{"compound": "Si2GeSn", "space_group": "P3m1", "system": "+1% biaxial strain in the (0001) plane", "method": "SevenNet-0 (machine-learned potential)", "min. optical phonon freq. at Γ (imag. as negative) [cm⁻¹]": 68.35}
{"compound": "NaVOH₃", "space_group": "#2", "method": "PET-OMat-S (machine-learned potential)", "remark": "not the ground state", "min. optical phonon freq. at Γ (imag. as negative) [cm⁻¹]": -153.2}